Computed values

| crystal | space group | case | method | remark | result |
|---|---|---|---|---|---|
| cadmium pyroarsenate (Cd2As2O7) | C2/m | using the Mg2As2O7 cell parameters | PBE | - | average electron effective mass 0.31 m_0 |
| LiCuIBr | R3m | - | PBE | - | atomic volume 27.3 A^3/atom |
| ScAl2N3 | P3m1 | - | PBEsol | - | atomic volume 11.7 A^3/atom |
| NiCu | Cmmm | - | PET-OMat-S (machine-learned potential) | - | atomic volume 11.2 A^3/atom |
| B2PN | P-4m2 | - | PBE+D3 | - | average electron effective mass 0.29 m_0 |
| HfZr3Ti2N6 | Cm | (001) biaxial strain, ε = -1% | PBEsol | - | atomic volume 10.8 A^3/atom |
| K2TaNbO6 | P4/mmm | applied [100]–[001] shear of +1.2% | PBEsol | doubtful | directionally averaged hole effective mass (harmonic mean) 1.456 m_0 |
| NaYPd10 | P6/mmm | uniaxially strained by -1.6% along [0001] | PBEsol | - | avg. transverse strain εT 0.541 % |